Compound; Space group; System; Method; Remark; Result
ordered PtSeTe0.75S0.25; P3m1; -; PBE+D3(BJ); -; "density 9.891 g/cc; mean distance to the closest neighbouring atom 2.536 Å; a-axis lattice constant 7.709 Å; lattice parameter c 4.929 Å; mean separation ⟨d⟩ between tellurium and its 3 closest neighbors 2.657 Å; mean separation ⟨d⟩ between sulfur and its 3 closest neighbors 2.419 Å"
TaMoS2Se2; P3m1; neutral Ta vacancy, 24-atom cell; DFT (LDA); -; electronic DOS in a window of about ±0.4 eV centered on the Fermi energy 0.246 states/eV per atom
AgInSe2; P4/nmm; -; DFT-PBEsol; -; "a-axis lattice constant 3.922 Å; lattice parameter c 11.38 Å"
NiBr2; R-3m; sheet, 1 layer; DFT (LDA); -; total magnetic moment per atom 0.67 μB per atom
Ag2Cd; Immm; (001) facet, 4.5 Å film; DFT-PBEsol; -; calculated band-gap energy 0.00 eV
ordered Rb0.5K0.5LaTe2; C2/m; -; PET-OMat-S (machine-learned potential); without LO-TO splitting; maximum zone-center phonon frequency (no LO-TO splitting) 138 cm⁻¹
spinel MgRh2O4; Fd-3m; neutral V_O, 28-atom cell, from the pure elements; DFT (LDA); doubtful: it includes the strain energy of another functional's geometry; defect formation enthalpy ΔHf 3.79 eV
ordered Ge0.125Si0.875; R3; -; DFT-PBEsol; -; electronic DOS in a window of about ±0.4 eV centered on the Fermi energy 0.136 states/eV per atom
ordered InTe0.5Se0.5; Cm; -; PET-MAD-S 1.6+D3(BJ) (machine-learned potential); -; ΔHf -0.56 eV/atom
WReS2Te2; Pm; -; PBE+D3(BJ); -; electronic DOS in a window of about ±0.2 eV centered on the Fermi energy 0.437 states/eV per atom
ordered Mg0.5Cd0.25Zn0.25O; P3m1; -; PBE0@PBE; -; calculated direct band gap 3.231 eV
Mg2ZnO3; P-3m1; In substituting for Mg (site 3 of 3), 1 in 16; DFT-r2SCAN; doubtful; substitutional energy 5.19 eV